Calculated properties

compound; symmetry; case; theory; lowest zone-centre optic mode frequency (negative when imaginary) [cm⁻¹]
AuCa2Pd; Fm-3m; +0.5% biaxial strain in the (110) plane; SOGGA; 54.57